Q: What does EAM (force field) give for NiAl in R-3m (+1.6% biaxial strain in the (0001) plane) (remark: without LO-TO splitting)?
A: The highest-frequency Γ mode without LO–TO splitting is 368 cm⁻¹.